Computed values

Within r2SCAN+rVV10, K<sub>2</sub>TaNbO<sub>6</sub> (P4/mmm) (strained +3.6% in shear between [100] and [001]) is found to have an elastic strain energy of 5.283 meV per atom and a stress in shear of 3.666 GPa.
La2AgZnSb4 (P-4m2) (-3% biaxial strain in the (001) plane, other dimensions held) was studied in PET-OMAD-S (machine-learned potential), where its elastic strain energy equals 23.50 meV per atom and its average in-plane normal stress (+ tensile, − compressive) equals -5.496 GPa.
Within PET-OMat-S (machine-learned potential), LaB6 (Pm-3m) (-1.5% biaxial strain in the (001) plane) is found to have an elastic strain energy of 6.878 meV per atom and an average in-plane normal stress (+ tensile, − compressive) of -7.544 GPa.
Within CHGNet 0.3.0 (machine-learned potential), kesterite-type Cu<sub>2</sub>ZnGeSe<sub>4</sub> (-3% biaxial strain parallel to (100)) is found to have an elastic strain energy of 3.288 meV per atom and an average in-plane normal stress (+ tensile, − compressive) of -0.829 GPa.
Within MACE-MPA-0 (machine-learned potential), Ta7WC6Si2 (Cm) (-0.8% uniaxial strain along [001]) is found to have an elastic strain energy of 0.601 meV per atom and a uniaxial normal stress (compression negative) of -1.884 GPa.
Within PET-OMat-S (machine-learned potential), Hf3Zr2C5 (R-3m) (+2% uniaxial strain along [0001], other dimensions held) is found to have an elastic strain energy of 6.712 meV per atom and a uniaxial normal stress (compression negative) of 8.377 GPa.
vacancy-ordered double perovskite Cs<sub>2</sub>TeI<sub>6</sub> (strained +2.4% in shear between [110] and [001]) was studied in PET-OMat-S (machine-learned potential), where its elastic strain energy equals 0.558 meV per atom and its stress in shear equals 0.141 GPa.
Ga3AlO6 (Cm) (+1.6% uniaxial strain along [010], other dimensions held) was studied in GFN1-xTB (tight binding), where its elastic strain energy equals 1.975 meV per atom and its uniaxial normal stress (compression negative) equals 3.522 GPa.
Ag2In2SeTe3 (C2) (+2.4% biaxial strain in the (001) plane) was studied in PET-MAD-S 1.6+D3(BJ) (machine-learned potential), where its elastic strain energy equals 5.174 meV per atom and its average in-plane normal stress (+ tensile, − compressive) equals 1.104 GPa.
Within PET-MAD-S 1.6+D3(BJ) (machine-learned potential), In<sub>3</sub>GaSe<sub>3</sub>S (P3m1) (-3% biaxial strain parallel to (0001)) is found to have an elastic strain energy of 15.68 meV per atom and an average in-plane normal stress (+ tensile, − compressive) of -3.258 GPa.
cubic BaTiO<sub>3</sub> (-4.5% biaxial strain parallel to (110)) was studied in rigid-ion Morse (force field), where its elastic strain energy equals 62.18 meV per atom and its average in-plane normal stress (+ tensile, − compressive) equals -18.43 GPa.
Within DFT (PBEsol), Sc<sub>6</sub>GaN<sub>7</sub> (Immm) (-1% biaxial strain parallel to (100)) is found to have an elastic strain energy of 3.542 meV per atom and an average in-plane normal stress (+ tensile, − compressive) of -4.997 GPa.